DFT results

Crystal, Case, Theory, Remark, "Core-level Ge 3d5/2 binding energy (from the vacuum level of the adsorbate-free surface, calibrated to one measured line) [eV]", Core-level Ge 3d5/2 binding-energy shift (relative to the substrate's own line) [eV]
clean (100) surface of germanium with p(2×2) ordering of buckled dimers, "surface Ge atom (bonded to 3 Ge, and to Ti of the adsorbate; 0.3 Å below the adsorbate-free surface's top heavy atom) beside the adsorbed product of the step Ti(NMe2)4 → Ti(NMe2)3* + NMe2*, surface concentration Γ = 0.78 nm⁻²", PBEsol ΔSCF on r²SCAN+rVV10 geometries, "its lab check passed, but had no case like this; a 3p hole stands in for the 3d one; the product may have lower forms", 33.54, -0.29